{"compound": "α-cristobalite SiO2(101) with 4.9 NH2 per nm²", "system": "etch step (*O)3Si(NH2) + HF(g) + HF(g) → (*O)3SiF + HF(g) + NH3(g) (HF replacing NH2, with a second HF as the proton's relay), 1.63 nm² cell", "method": "RPBE//r2SCAN+rVV10", "remark": "not checked against measurements; the surface is metastable, as it has a lower form", "E_coads (both molecules before reaction, negative when bound) [eV]": -0.87, "ΣE(isolated products) − ΣE(isolated reactants) [eV]": -0.78, "overall reaction energy at the best site identified (reactants and products both separated) [eV]": -0.91, "relative energy of the adsorbed product state (separated reactants = 0) [eV]": -1.11, "ΔE_des for removal of both gas-phase products [eV]": 0.33}